Simulation summary

Q: What does LAK on r2SCAN geometries give for an H atom (neighbours Ga at 1.57 Å (which has 3 O), Zn at 1.66 Å (4 O); nearest O at 2.24 and 2.65 Å) at an O vacancy holding one H (charge 0; as H on metal; the missing O was bonded to 1 In, 2 Ga and 1 Zn; nearest metals Ga at 1.8 Å, Zn at 2.1 Å, In at 2.3 Å, Ga at 2.5 Å and Ga at 3.5 Å) in amorphous In-Ga-Zn oxide (In:Ga:Zn = 1:4:1) (remark: a learned potential made the glass; it may ionize in a larger cell; this form is never the stable one in HSE06)?
A: The l = 0 component of the spin population in the atom's PAW augmentation sphere is 0.002 electrons.

Task: estimate the DFT (r2SCAN) result for an O atom (neighbours Ga at 1.88 Å (which has 4 O), Zn at 2.06 Å (4 O), In at 2.11 Å (5 O); 2.51 Å from the defect) at an O vacancy holding two H (charge +1; as two H on metals; the missing O was bonded to 1 Ga and 2 Zn; nearest metals Ga at 1.9 Å, Zn at 2.0 Å, Zn at 2.2 Å, Zn at 3.2 Å and Ga at 3.3 Å) in In-Ga-Zn oxide (amorphous, 1:1:2 metal atomic ratio) (remark: a learned potential made the glass; the structure isn't a minimum in HSE06; this form is never the stable one in HSE06).
Answer: l = 0 component of the spin population in the atom's PAW augmentation sphere 0.002 electrons and p component of the local spin magnetization in the PAW sphere 0.072 electrons

Task: estimate the HSE06 on r2SCAN geometries result for an H atom (neighbours Zn at 1.73 Å (which has 4 O); nearest O at 2.36 and 2.38 Å) with the most spin in its sphere at interstitial H (charge 0; as H on metal; nearest metals Zn at 1.7 Å, In at 2.5 Å, Ga at 2.6 Å, In at 2.7 Å and In at 2.7 Å) in In-Ga-Zn oxide (amorphous, 2:1:1 metal atomic ratio) (remark: a learned potential made the glass; this form is never the stable one in HSE06).
Answer: l = 0 component of the spin population in the atom's PAW augmentation sphere 0.242 electrons

Task: estimate the LAK on r2SCAN geometries result for an In atom (neighbours O at 2.08, 2.10, 2.11 and 2.38 Å; nearest metal Ga at 3.04 Å; 1.92 Å from the defect) at an O vacancy (charge +1; the missing O was bonded to 1 In and 1 Ga; nearest metals Ga at 1.9 Å, In at 1.9 Å, In at 3.2 Å, Zn at 3.5 Å and Zn at 3.9 Å) in InGaZnO4 (amorphous, low density, 4.75 g/cm³) (remark: a learned potential made the glass; this form is never the stable one in HSE06).
Answer: l = 0 component of the spin population in the atom's PAW augmentation sphere 0.054 electrons, p component of the local spin magnetization in the PAW sphere 0.071 electrons and d-projected spin population within the atomic PAW sphere 0.005 electrons

Task: estimate the LAK on r2SCAN geometries result for an In atom (neighbours O at 2.02, 2.15, 2.15, 2.23 and 2.37 Å; nearest metal Zn at 2.96 Å; 2.27 Å from the defect) at an O vacancy holding one H (charge 0; as H on metal; the missing O was bonded to 1 In, 1 Ga and 2 Zn; nearest metals In at 1.7 Å, In at 2.2 Å, In at 2.3 Å, Zn at 2.9 Å and Ga at 3.4 Å) in In-Ga-Zn oxide (amorphous, 4:2:3 metal atomic ratio) (remark: a learned potential made the glass; this form is never the stable one in HSE06).
Answer: l = 0 component of the spin population in the atom's PAW augmentation sphere 0.017 electrons, p component of the local spin magnetization in the PAW sphere 0.029 electrons and d-projected spin population within the atomic PAW sphere 0.010 electrons

Task: estimate the DFT (r2SCAN) result for a Ga atom (neighbours O at 1.85, 1.88, 1.91, 1.95 and 2.03 Å; nearest metal Ga at 2.85 Å; 5.25 Å from the defect) at an O vacancy holding one H (charge 0; as H on metal; the missing O was bonded to 3 Ga; nearest metals Ga at 1.8 Å, Ga at 2.2 Å, Ga at 2.2 Å, Ga at 3.0 Å and Ga at 3.2 Å) in amorphous Ga2O3 (remark: a learned potential made the glass; this form is never the stable one in HSE06).
Answer: l = 0 component of the spin population in the atom's PAW augmentation sphere 0.003 electrons, p component of the local spin magnetization in the PAW sphere 0.002 electrons and d-projected spin population within the atomic PAW sphere 0.001 electrons

Q: What does HSE06 on r2SCAN geometries give for an In atom (neighbours O at 2.09, 2.13, 2.16 and 2.20 Å; nearest metal Ga at 3.25 Å; 1.96 Å from the defect) with the most spin in its sphere at an O vacancy (charge +1; the missing O was bonded to 1 In and 2 Ga; nearest metals Ga at 1.8 Å, In at 2.0 Å, Ga at 2.5 Å, Ga at 3.4 Å and Ga at 3.5 Å) in a-InGaO (In:Ga = 1:5) (remark: a learned potential made the glass)?
A: The l = 0 component of the spin population in the atom's PAW augmentation sphere is 0.145 electrons, the p component of the local spin magnetization in the PAW sphere is 0.063 electrons and the d-projected spin population within the atomic PAW sphere is 0.012 electrons.

Q: What does LAK on r2SCAN geometries give for an In atom (neighbours O at 2.03, 2.04, 2.08, 2.24 and 2.30 Å; nearest metal Zn at 3.01 Å; 5.35 Å from the defect) at an O vacancy (charge +1; the missing O was bonded to 1 In, 1 Ga and 2 Zn; nearest metals Ga at 1.9 Å, Zn at 2.0 Å, Zn at 2.4 Å, In at 2.6 Å and In at 3.4 Å) in In-Ga-Zn oxide (amorphous, 3:1:2 metal atomic ratio) (remark: a learned potential made the glass; this form is never the stable one in HSE06)?
A: The l = 0 component of the spin population in the atom's PAW augmentation sphere is 0.002 electrons, the p component of the local spin magnetization in the PAW sphere is 0.001 electrons and the d-projected spin population within the atomic PAW sphere is 0.000 electrons.

Q: What does DFT (r2SCAN) give for an O atom (neighbours Ga at 1.81 Å (which has 4 O), In at 2.05 Å (6 O), In at 2.09 Å (3 O); 3.72 Å from the defect) at an O vacancy holding one H (charge 0; as H on metal; the missing O was bonded to 2 In and 1 Ga; nearest metals Ga at 1.8 Å, In at 2.2 Å, In at 2.3 Å, Ga at 3.0 Å and Ga at 3.4 Å) in a-InGaO (In:Ga = 1:2) (remark: a learned potential made the glass; this form is never the stable one in HSE06)?
A: The l = 0 component of the spin population in the atom's PAW augmentation sphere is 0.008 electrons and the p component of the local spin magnetization in the PAW sphere is 0.069 electrons.

Q: What does LAK on r2SCAN geometries give for an O atom (neighbours Zn at 1.88 Å (which has 3 O), In at 2.13 Å (5 O), In at 2.26 Å (6 O), In at 2.41 Å (5 O); 2.52 Å from the defect) at an O vacancy (charge +1; the missing O was bonded to 2 In and 2 Zn; nearest metals Zn at 1.8 Å, In at 2.1 Å, Zn at 2.2 Å, In at 2.9 Å and Zn at 3.0 Å) in a-InZnO (In:Zn = 1:3) (remark: a learned potential made the glass; it may ionize in a larger cell; this form is never the stable one in HSE06)?
A: The l = 0 component of the spin population in the atom's PAW augmentation sphere is 0.006 electrons and the p component of the local spin magnetization in the PAW sphere is 0.051 electrons.

Q: What does DFT (r2SCAN) give for an O atom (neighbours Zn at 1.92 Å (which has 4 O), In at 2.03 Å (4 O), In at 2.09 Å (6 O); 3.18 Å from the defect) at an O vacancy (charge +1; the missing O was bonded to 1 In and 2 Zn; nearest metals Zn at 1.6 Å, In at 2.0 Å, Zn at 2.5 Å, Zn at 3.3 Å and Zn at 3.4 Å) in In-Ga-Zn oxide (amorphous, 2:1:3 metal atomic ratio) (remark: a learned potential made the glass; the structure isn't a minimum in HSE06; it may ionize in a larger cell; this form is never the stable one in HSE06)?
A: The l = 0 component of the spin population in the atom's PAW augmentation sphere is 0.006 electrons and the p component of the local spin magnetization in the PAW sphere is 0.070 electrons.

Task: estimate the HSE06 on r2SCAN geometries result for an O atom (neighbours Zn at 1.92 Å (which has 4 O), Zn at 2.08 Å (5 O), Zn at 2.14 Å (5 O), In at 2.19 Å (6 O); 2.4 Å from the defect) at interstitial H (charge 0; as H on metal; nearest metals Zn at 1.8 Å, Zn at 1.8 Å, Zn at 1.8 Å, In at 2.9 Å and Zn at 3.3 Å) in In-Ga-Zn oxide (amorphous, 5:1:6 metal atomic ratio) (remark: a learned potential made the glass; the structure isn't a minimum in HSE06; this form is never the stable one in HSE06).
Answer: l = 0 component of the spin population in the atom's PAW augmentation sphere 0.004 electrons and p component of the local spin magnetization in the PAW sphere 0.130 electrons

Task: estimate the DFT (r2SCAN) result for an O atom (neighbours Ga at 1.86 Å (which has 3 O), Ga at 1.87 Å (4 O), Ga at 1.88 Å (4 O); 3.07 Å from the defect) at an O vacancy (charge +1; the missing O was bonded to 2 Ga and 1 Zn; nearest metals Ga at 1.6 Å, Zn at 1.9 Å, Ga at 2.5 Å, Ga at 3.0 Å and In at 3.5 Å) in amorphous In-Ga-Zn oxide (In:Ga:Zn = 1:3:2) (remark: a learned potential made the glass; it may ionize in a larger cell; this form is never the stable one in HSE06).
Answer: l = 0 component of the spin population in the atom's PAW augmentation sphere 0.008 electrons and p component of the local spin magnetization in the PAW sphere 0.037 electrons

Q: What does LAK on r2SCAN geometries give for a Zn atom (neighbours O at 1.91, 1.95, 1.97 and 2.06 Å; H at 1.76 Å; nearest metal Ga at 3.08 Å; 1.76 Å from the defect) at interstitial H (charge 0; as H on metal; nearest metals Zn at 1.7 Å, Zn at 1.8 Å, Ga at 3.1 Å, Ga at 3.2 Å and Zn at 3.7 Å) in amorphous In-Ga-Zn oxide (In:Ga:Zn = 1:1:4) (remark: a learned potential made the glass; the structure isn't a minimum in HSE06; this form is never the stable one in HSE06)?
A: The l = 0 component of the spin population in the atom's PAW augmentation sphere is -0.015 electrons, the p component of the local spin magnetization in the PAW sphere is -0.010 electrons and the d-projected spin population within the atomic PAW sphere is 0.102 electrons.

Task: estimate the DFT (r2SCAN) result for a Ga atom (neighbours O at 1.88, 1.89 and 1.90 Å; nearest metal Ga at 3.02 Å; 2.08 Å from the defect) with the most spin in its sphere at an O vacancy holding two H (charge +1; as H2; the missing O was bonded to 1 In, 2 Ga and 1 Zn; nearest metals Ga at 2.1 Å, Ga at 2.3 Å, In at 2.4 Å, Zn at 2.8 Å and Ga at 3.4 Å) in amorphous In-Ga-Zn oxide (In:Ga:Zn = 2:3:1) (remark: a learned potential made the glass; this form is never the stable one in HSE06).
Answer: l = 0 component of the spin population in the atom's PAW augmentation sphere 0.124 electrons, p component of the local spin magnetization in the PAW sphere 0.107 electrons and d-projected spin population within the atomic PAW sphere 0.004 electrons

Q: What does HSE06 on r2SCAN geometries give for an In atom (neighbours O at 2.14, 2.17, 2.30 and 2.33 Å; nearest metal Zn at 2.86 Å; 2.98 Å from the defect) with the most spin in its sphere at an O vacancy (charge +1; the missing O was bonded to 3 In; nearest metals In at 2.3 Å, In at 2.4 Å, In at 2.8 Å, In at 3.0 Å and In at 3.2 Å) in a-InZnO (In:Zn = 5:1) (remark: a learned potential made the glass; it may ionize in a larger cell; this form is never the stable one in HSE06)?
A: The l = 0 component of the spin population in the atom's PAW augmentation sphere is 0.157 electrons, the p component of the local spin magnetization in the PAW sphere is 0.057 electrons and the d-projected spin population within the atomic PAW sphere is 0.005 electrons.

Task: estimate the DFT (r2SCAN) result for a Ga atom (neighbours O at 1.94, 1.96, 2.00, 2.03, 2.07 and 2.12 Å; nearest metal Zn at 2.99 Å; 3.47 Å from the defect) at interstitial H (charge 0; as H on metal; nearest metals Zn at 1.7 Å, Zn at 2.6 Å, Ga at 2.9 Å, Ga at 3.2 Å and Zn at 3.3 Å) in In-Ga-Zn oxide (amorphous, 1:2:1 metal atomic ratio) (remark: a learned potential made the glass; the structure isn't a minimum in HSE06; this form is never the stable one in HSE06).
Answer: l = 0 component of the spin population in the atom's PAW augmentation sphere -0.001 electrons, p component of the local spin magnetization in the PAW sphere -0.001 electrons and d-projected spin population within the atomic PAW sphere 0.001 electrons

Task: estimate the LAK on r2SCAN geometries result for a Ga atom (neighbours O at 1.82, 1.83, 1.88 and 1.91 Å; nearest metal Zn at 3.03 Å; 4.11 Å from the defect) at an O vacancy holding one H (charge 0; as H on metal; the missing O was bonded to 1 Ga and 3 Zn; nearest metals Zn at 2.0 Å, Zn at 2.0 Å, Ga at 2.0 Å, Zn at 2.1 Å and Zn at 3.6 Å) in a-GaZnO (Ga:Zn = 1:1) (remark: a learned potential made the glass; this form is never the stable one in HSE06).
Answer: l = 0 component of the spin population in the atom's PAW augmentation sphere 0.004 electrons, p component of the local spin magnetization in the PAW sphere 0.005 electrons and d-projected spin population within the atomic PAW sphere 0.002 electrons

Task: estimate the LAK on r2SCAN geometries result for an O atom (neighbours Zn at 1.93 Å (which has 3 O), Zn at 1.95 Å (4 O), Zn at 2.00 Å (4 O), Zn at 2.00 Å (5 O); 2.51 Å from the defect) at interstitial H (charge 0; as H on metal; nearest metals Zn at 1.7 Å, Zn at 1.7 Å, Ga at 2.8 Å, Zn at 2.8 Å and Zn at 3.1 Å) in amorphous In-Ga-Zn oxide (In:Ga:Zn = 1:3:6) (remark: a learned potential made the glass; the structure isn't a minimum in HSE06; this form is never the stable one in HSE06).
Answer: l = 0 component of the spin population in the atom's PAW augmentation sphere 0.003 electrons and p component of the local spin magnetization in the PAW sphere 0.095 electrons

Q: What does HSE06 on r2SCAN geometries give for an O atom (neighbours Ga at 1.86 Å (which has 4 O), Zn at 1.94 Å (4 O), Ga at 2.03 Å (4 O); 2.26 Å from the defect) at an O vacancy holding two H (charge +1; as one H on metal and a hydroxyl; the missing O was bonded to 3 Ga; nearest metals Ga at 1.8 Å, Ga at 1.9 Å, Ga at 2.3 Å, Zn at 2.8 Å and Ga at 3.0 Å) in a-GaZnO (Ga:Zn = 5:1) (remark: a learned potential made the glass; this form is never the stable one in HSE06)?
A: The l = 0 component of the spin population in the atom's PAW augmentation sphere is 0.010 electrons and the p component of the local spin magnetization in the PAW sphere is 0.065 electrons.

Task: estimate the DFT (r2SCAN) result for a Zn atom (neighbours O at 1.86, 1.88 and 1.92 Å; nearest metal Ga at 2.72 Å; 2.29 Å from the defect) at an O vacancy (charge +1; the missing O was bonded to 1 Ga and 3 Zn; nearest metals Ga at 1.8 Å, Zn at 2.3 Å, Zn at 2.3 Å, Zn at 2.4 Å and Zn at 3.5 Å) in a-GaZnO (Ga:Zn = 1:5) (remark: a learned potential made the glass; this form is never the stable one in HSE06).
Answer: l = 0 component of the spin population in the atom's PAW augmentation sphere -0.001 electrons, p component of the local spin magnetization in the PAW sphere 0.006 electrons and d-projected spin population within the atomic PAW sphere 0.011 electrons

Q: What does DFT (r2SCAN) give for an In atom (neighbours O at 2.15, 2.15, 2.23, 2.24 and 2.32 Å; nearest metal Ga at 2.98 Å; 2.12 Å from the defect) with the most spin in its sphere at an O vacancy (charge +1; the missing O was bonded to 2 In and 2 Zn; nearest metals Zn at 1.7 Å, In at 2.1 Å, In at 2.2 Å, Zn at 2.9 Å and Zn at 3.4 Å) in In-Ga-Zn oxide (amorphous, 5:1:3 metal atomic ratio) (remark: a learned potential made the glass; the structure isn't a minimum in HSE06; it may ionize in a larger cell; this form is never the stable one in HSE06)?
A: The l = 0 component of the spin population in the atom's PAW augmentation sphere is 0.048 electrons, the p component of the local spin magnetization in the PAW sphere is 0.035 electrons and the d-projected spin population within the atomic PAW sphere is 0.009 electrons.

Q: What does LAK on r2SCAN geometries give for an In atom (neighbours O at 2.07, 2.19, 2.22 and 2.60 Å; nearest metal Ga at 2.89 Å; 3.34 Å from the defect) with the most spin in its sphere at an O vacancy holding one H (charge 0; as H on metal; the missing O was bonded to 3 In; nearest metals In at 1.9 Å, In at 2.1 Å, Ga at 3.2 Å, In at 3.3 Å and In at 3.5 Å) in a-InGaO (In:Ga = 1:1) (remark: a learned potential made the glass; it may ionize in a larger cell; this form is never the stable one in HSE06)?
A: The l = 0 component of the spin population in the atom's PAW augmentation sphere is 0.251 electrons, the p component of the local spin magnetization in the PAW sphere is 0.071 electrons and the d-projected spin population within the atomic PAW sphere is -0.003 electrons.

Task: estimate the LAK on r2SCAN geometries result for an O atom (neighbours Ga at 1.89 Å (which has 4 O), In at 2.04 Å (5 O), In at 2.06 Å (3 O); 2.52 Å from the defect) at an O vacancy holding one H (charge 0; as H on metal; the missing O was bonded to 4 In; nearest metals In at 2.1 Å, In at 2.1 Å, In at 2.6 Å, In at 2.6 Å and In at 2.9 Å) in amorphous In-Ga-Zn oxide (In:Ga:Zn = 3:1:1) (remark: a learned potential made the glass; it may ionize in a larger cell; this form is never the stable one in HSE06).
Answer: l = 0 component of the spin population in the atom's PAW augmentation sphere 0.004 electrons and p component of the local spin magnetization in the PAW sphere 0.063 electrons

Task: estimate the HSE06 on r2SCAN geometries result for a Ga atom (neighbours O at 1.84, 1.85 and 1.90 Å; H at 1.63 Å; nearest metal Ga at 3.12 Å; 1.63 Å from the defect) at an O vacancy holding one H (charge 0; as H on metal; the missing O was bonded to 3 Ga; nearest metals Ga at 1.6 Å, Ga at 1.9 Å, Ga at 2.1 Å, Ga at 3.6 Å and Ga at 3.6 Å) in a-GaZnO (Ga:Zn = 2:1) (remark: a learned potential made the glass; this form is never the stable one in HSE06).
Answer: l = 0 component of the spin population in the atom's PAW augmentation sphere 0.031 electrons, p component of the local spin magnetization in the PAW sphere 0.039 electrons and d-projected spin population within the atomic PAW sphere 0.008 electrons

Task: estimate the HSE06 on r2SCAN geometries result for an In atom (neighbours O at 2.09, 2.12, 2.19, 2.24, 2.35 and 2.49 Å; nearest metal Zn at 2.97 Å; 4.72 Å from the defect) at an O vacancy (charge +1; the missing O was bonded to 1 In and 2 Ga; nearest metals Ga at 1.6 Å, Ga at 2.0 Å, In at 2.5 Å, Zn at 3.4 Å and Zn at 3.5 Å) in amorphous In-Ga-Zn oxide (In:Ga:Zn = 2:1:2) (remark: a learned potential made the glass; the structure isn't a minimum in HSE06; it may ionize in a larger cell; this form is never the stable one in HSE06).
Answer: l = 0 component of the spin population in the atom's PAW augmentation sphere 0.001 electrons, p component of the local spin magnetization in the PAW sphere 0.000 electrons and d-projected spin population within the atomic PAW sphere 0.000 electrons

Q: What does DFT (r2SCAN) give for an H atom (neighbours Zn at 1.67 Å (which has 4 O), Zn at 1.72 Å (3 O); nearest O at 2.33 and 2.37 Å) at interstitial H (charge 0; as H on metal; nearest metals Zn at 1.7 Å, Zn at 1.7 Å, Zn at 2.5 Å, Zn at 2.9 Å and Zn at 3.0 Å) in amorphous In-Zn oxide (In:Zn = 1:5) (remark: a learned potential made the glass; the structure isn't a minimum in HSE06; this form is never the stable one in HSE06)?
A: The l = 0 component of the spin population in the atom's PAW augmentation sphere is 0.142 electrons.

Q: What does LAK on r2SCAN geometries give for an H atom (neighbours Zn at 1.68 Å (which has 4 O); nearest O at 2.27 and 2.62 Å) at interstitial H (charge 0; as H on metal; nearest metals Zn at 1.7 Å, Ga at 2.5 Å, In at 2.8 Å, Ga at 2.9 Å and In at 2.9 Å) in amorphous In-Ga-Zn oxide (In:Ga:Zn = 3:2:1) (remark: a learned potential made the glass; this form is never the stable one in HSE06)?
A: The l = 0 component of the spin population in the atom's PAW augmentation sphere is 0.213 electrons.